Simulation summary

crystal & symmetry & case & theory & remark & lattice thermal conductivity at 300 K for a defect concentration of 1 × 10¹⁷ cm⁻³ [W/(m K)] & phonon heat conductivity for 1 × 10¹⁸ defects per cubic centimetre at 300 K [W/(m K)] & k$_{L}$ (300 K, defect conc. 1e19 cm⁻³) [W/(m K)] & phonon thermal conductivity at 300 K and a defect density of 1 × 10²⁰ cm⁻³ [W/(m K)] & 300 K lattice thermal conductivity at a defect density of 1E21 cm-3 [W/(m K)] \\
\hline
3C-SiC & F-43m & interstitial F, charge +1, no free-carrier scattering & PBEsol (partly with r2SCAN force constants) + T-matrix and Boltzmann transport & the same calculation in r2SCAN missed its lab check on dopants that give free carriers; the defect's scattering is probably a little low; may not be converged in the phonon mesh; from a small supercell, whose images affect the defect strongly; rough, as an atom is too loosely held to be harmonic & 482 & 476 & 431 & 281 & 127 \\